Calculated properties

formula  system  theory  mean length of the Sc atom's bonds to the host (in an adatom's place) [Å]  mean distance from Sc in the second atomic layer to its bonded host neighbours [Å]  average Sc–host bond length in the fourth layer [Å]  average Sc–host bond length for Sc in the sixth atomic layer [Å]
clean GaN(000-1)-(2×2) surface with Ga adatoms  neutral Sc atom on Ga's site, 1.05 nm² cell  r2SCAN+rVV10  2.04  2.12  2.06  2.06